r²SCAN run on K2TlGaSn4 in Cc, temperature: 300 finished: r2SCAN Boltzmann-transport lattice thermal conductivity κl along the best-conducting direction at 300 K = 0.93 W m⁻¹ K⁻¹, mean κ_lat at 300 K with no phonon–isotope scattering (r2SCAN phonon BTE) = 0.85 W m⁻¹ K⁻¹, Γ_4ph/Γ_total of heat-carrying phonons at 300 K (r2SCAN, BTE) = 8.9 %, phonon MFP at 50% of cumulative κL at 300 K from the Boltzmann transport equation with r2SCAN = 64.4 nm, r2SCAN phonon thermal conductivity in the a direction at 300 K from Boltzmann transport theory = 0.93 W m⁻¹ K⁻¹, component of the lattice thermal conductivity tensor along b at 300 K (DFT-r2SCAN, BTE) = 0.82 W m⁻¹ K⁻¹
r2SCAN+rVV10 run on SnGe2Te3 in P3m1, temperature: 300 finished: r2SCAN Boltzmann-transport lattice thermal conductivity κl along the best-conducting direction at 300 K = 2.16 W m⁻¹ K⁻¹, mean κ_lat at 300 K with no phonon–isotope scattering (r2SCAN phonon BTE) = 1.90 W m⁻¹ K⁻¹, Γ_4ph/Γ_total of heat-carrying phonons at 300 K (r2SCAN, BTE) = 15.0 %, phonon MFP at 50% of cumulative κL at 300 K from the Boltzmann transport equation with r2SCAN = 7.9 nm, r2SCAN phonon thermal conductivity in the a direction at 300 K from Boltzmann transport theory = 2.16 W m⁻¹ K⁻¹, component of the lattice thermal conductivity tensor along b at 300 K (DFT-r2SCAN, BTE) = 2.16 W m⁻¹ K⁻¹
r2SCAN+rVV10 run on 2H-WSe2 finished: r2SCAN Boltzmann-transport lattice thermal conductivity κl along the best-conducting direction at 300 K = 57.50 W m⁻¹ K⁻¹
r²SCAN run on ordered Mg0.5Zn0.5S in P-4m2, temperature: 300, grain: 20 finished: r2SCAN Boltzmann-transport lattice thermal conductivity κl along the best-conducting direction at 300 K = 18.83 W m⁻¹ K⁻¹, mean κ_lat at 300 K with no phonon–isotope scattering (r2SCAN phonon BTE) = 18.51 W m⁻¹ K⁻¹, Γ_4ph/Γ_total of heat-carrying phonons at 300 K (r2SCAN, BTE) = 9.2 %, phonon MFP at 50% of cumulative κL at 300 K from the Boltzmann transport equation with r2SCAN = 97.5 nm, r2SCAN phonon thermal conductivity in the a direction at 300 K from Boltzmann transport theory = 18.83 W m⁻¹ K⁻¹, component of the lattice thermal conductivity tensor along b at 300 K (DFT-r2SCAN, BTE) = 18.83 W m⁻¹ K⁻¹
r²SCAN run on AlSiAs in Pmn21, temperature: 300 finished: r2SCAN Boltzmann-transport lattice thermal conductivity κl along the best-conducting direction at 300 K = 57.48 W m⁻¹ K⁻¹, mean κ_lat at 300 K with no phonon–isotope scattering (r2SCAN phonon BTE) = 41.81 W m⁻¹ K⁻¹, Γ_4ph/Γ_total of heat-carrying phonons at 300 K (r2SCAN, BTE) = 9.0 %, phonon MFP at 50% of cumulative κL at 300 K from the Boltzmann transport equation with r2SCAN = 420.8 nm, r2SCAN phonon thermal conductivity in the a direction at 300 K from Boltzmann transport theory = 57.48 W m⁻¹ K⁻¹, component of the lattice thermal conductivity tensor along b at 300 K (DFT-r2SCAN, BTE) = 28.42 W m⁻¹ K⁻¹
r2SCAN+rVV10 run on MgCd7Te16 in R-3, temperature: 300 finished: r2SCAN Boltzmann-transport lattice thermal conductivity κl along the best-conducting direction at 300 K = 0.74 W m⁻¹ K⁻¹, mean κ_lat at 300 K with no phonon–isotope scattering (r2SCAN phonon BTE) = 0.71 W m⁻¹ K⁻¹, Γ_4ph/Γ_total of heat-carrying phonons at 300 K (r2SCAN, BTE) = 11.6 %, phonon MFP at 50% of cumulative κL at 300 K from the Boltzmann transport equation with r2SCAN = 21.1 nm, r2SCAN phonon thermal conductivity in the a direction at 300 K from Boltzmann transport theory = 0.69 W m⁻¹ K⁻¹, component of the lattice thermal conductivity tensor along b at 300 K (DFT-r2SCAN, BTE) = 0.69 W m⁻¹ K⁻¹
r²SCAN run on BeZnTe2 in I-42d, temperature: 300 finished: r2SCAN Boltzmann-transport lattice thermal conductivity κl along the best-conducting direction at 300 K = 16.32 W m⁻¹ K⁻¹, mean κ_lat at 300 K with no phonon–isotope scattering (r2SCAN phonon BTE) = 16.91 W m⁻¹ K⁻¹, Γ_4ph/Γ_total of heat-carrying phonons at 300 K (r2SCAN, BTE) = 9.1 %, phonon MFP at 50% of cumulative κL at 300 K from the Boltzmann transport equation with r2SCAN = 183.2 nm, r2SCAN phonon thermal conductivity in the a direction at 300 K from Boltzmann transport theory = 16.32 W m⁻¹ K⁻¹, component of the lattice thermal conductivity tensor along b at 300 K (DFT-r2SCAN, BTE) = 16.32 W m⁻¹ K⁻¹
r²SCAN run on CaB6O4N4 in C2/c, temperature: 300 finished: r2SCAN Boltzmann-transport lattice thermal conductivity κl along the best-conducting direction at 300 K = 19.55 W m⁻¹ K⁻¹, mean κ_lat at 300 K with no phonon–isotope scattering (r2SCAN phonon BTE) = 11.71 W m⁻¹ K⁻¹, Γ_4ph/Γ_total of heat-carrying phonons at 300 K (r2SCAN, BTE) = 13.3 %, phonon MFP at 50% of cumulative κL at 300 K from the Boltzmann transport equation with r2SCAN = 13.3 nm, r2SCAN phonon thermal conductivity in the a direction at 300 K from Boltzmann transport theory = 6.82 W m⁻¹ K⁻¹, component of the lattice thermal conductivity tensor along b at 300 K (DFT-r2SCAN, BTE) = 19.55 W m⁻¹ K⁻¹